First-principles data

With HSEsol, we obtain for K$_2$NaRhCl$_6$ (P$\bar{3}$m1) a calculated VBM–CBM gap of 3.54 eV.
Calculations on KCoO$_2$ (Pca2$_1$) with r2SCAN+U yield a magnetization M of 0.00 μB per atom.
With the Bethe-Salpeter equation (on r2SCAN's bands), we obtain for LiPO3 (I-42d) (gap: HSE06) a BSE binding energy of the lowest singlet exciton of 1.389 eV, an E(first bright exciton) − E(S$_1$) of 0.000 meV, a total oscillator strength of the lowest bright exciton of 0.28 per nm³, a first bright exciton's oscillator strength in its most strongly absorbed polarisation of 0.4 per nm³ and a ΔE$_{ST}$ of 333.1 meV.
With DFT (r2SCAN), we obtain for manganese thiogallate (I$\bar{4}$) a magnetization M of 0.00 μB per atom.